Crystal & Space group & Method & Remark & Result \\
\hline
CdS(0001)/Ti₅Si₃ interface & - & r²SCAN with HSE06 band edges & this method failed a lab check: a barrier's change between two contacts on one III–V crystal; this method failed a lab check: a barrier's change between two nitrides or other such compounds on Si or Ge & Schottky barrier to the conduction band -0.844 eV; Schottky barrier to the valence band 3.01 eV \\
GaAsSb (12.5% Sb)/InGaP (31.25% In) on GaAs(001) & - & HSE06+SOC & - & Ec(In₀.₃₁₂₅Ga₀.₆₈₇₅P) - Ec(GaAs₀.₈₇₅Sb₀.₁₂₅) 0.301 eV; Ev(GaAs₀.₈₇₅Sb₀.₁₂₅) - Ev(In₀.₃₁₂₅Ga₀.₆₈₇₅P) 0.603 eV; calculated energy gap of GaAs₀.₈₇₅Sb₀.₁₂₅ 1.06 eV; calculated energy gap of In₀.₃₁₂₅Ga₀.₆₈₇₅P 1.96 eV \\
Fd-3m C(111) on Cmc21 Ag5SbS4(010) & - & r²SCAN+rVV10 & - & shortest nearest-neighbour distance across the interface 1.83 angstrom \\
Hf5ZnB8 & Pmma & r2SCAN & - & net magnetization 0.00 μB/atom \\
Au(100) [Fm3̄m]/Ag₂SiS₃(001) [P2₁/c] Schottky contact & - & r²SCAN+rVV10 with HSE06 band edges & this method failed a lab check: a barrier's change between two metals on one substrate & Schottky barrier to the conduction band 1.19 eV; Schottky barrier to the valence band 1.32 eV \\
GaSb/In₀.₃₇₅Al₀.₆₂₅As₀.₈₁₂₅Sb₀.₁₈₇₅ on GaSb(001) & - & HSE06+SOC & - & Ec(In₀.₃₇₅Al₀.₆₂₅As₀.₈₁₂₅Sb₀.₁₈₇₅) - Ec(GaSb) -0.151 eV; Ev(GaSb) - Ev(In₀.₃₇₅Al₀.₆₂₅As₀.₈₁₂₅Sb₀.₁₈₇₅) 0.588 eV; calculated energy gap of GaSb 0.589 eV; calculated energy gap of In₀.₃₇₅Al₀.₆₂₅As₀.₈₁₂₅Sb₀.₁₈₇₅ 1.03 eV \\
film of Nb₃Te₄(101̄0) [P6₃/m] on WO₃(001) [P4/nmm] & - & r²SCAN+rVV10 & this method failed a lab check: work of separation & ideal work of separation 0.949 J m⁻² \\
I-42d AgInS2(101) on F-43m CdSe(110) & - & r²SCAN+rVV10 & - & ideal work of separation 0.461 J m⁻²; shortest nearest-neighbour distance across the interface 2.48 angstrom; interface dipole barrier 0.466 eV \\
Pna21 MgSiN2(100) on Pmc21 ScAlN2(010) [wurtzite (10-10)] & - & r²SCAN+rVV10 & - & ideal work of separation 3.82 J m⁻²; shortest nearest-neighbour distance across the interface 1.82 angstrom; interface dipole barrier 1.92 eV \\
film of GeO₂(100) [P4₂/mnm] on MoSe₂(0001) [P6₃/mmc] & - & r²SCAN+rVV10 & - & ideal work of separation 0.317 J m⁻²; shortest nearest-neighbour distance across the interface 3.15 angstrom; interface dipole barrier 0.482 eV \\
La in Al at 600 K & - & r2SCAN & - & free energy of grain boundary segregation -1.76 eV; E_seg at the most stable site -2.38 eV; volume increase per atom of solute in solid solution 27.0 Å³ \\
film of HoTe(100) [Fm3̄m] on SrS(100) [Fm3̄m] & - & r²SCAN+rVV10 & - & shortest nearest-neighbour distance across the interface 2.84 angstrom; interface dipole barrier 1.45 eV \\